formula & symmetry & system & functional & result \\
\hline
Si-I & - & substitutional C impurity next to a substitutional Ga impurity, charge state -1, C_3v symmetry & HSE06 at r²SCAN's lattice & mean bond length d_C–Si from the defect C to its 3 nearest Si atoms (64-atom host supercell, 1×1×1 k-mesh) 1.975 Å \\
sinoite (Si$_{2}$N$_{2}$O) & - & C at the N position next to O on the N site, charge state +1, C1 symmetry & PBEsol at r²SCAN's lattice & average distance between the defect C atom and 3 neighboring Si atoms 1.804 Å; average distance between the defect O atom and 3 neighboring Si atoms 1.784 Å \\
alpha-quartz SiO$_{2}$ & P3$_{2}$21, trigonal & C at the O position next to a K interstitial defect, charge state 0, C1 symmetry & r2SCAN meta-GGA & average distance between the defect C atom and 3 neighboring Si atoms 1.834 Å; total spin moment m$_{spin}$ 1 Bohr magnetons \\
beta-Si$_{3}$N$_{4}$ & - & C at the N position, charge state 0, C_3h symmetry & HSE06 at r²SCAN's lattice & average distance between the defect C atom and 3 neighboring Si atoms 1.811 Å \\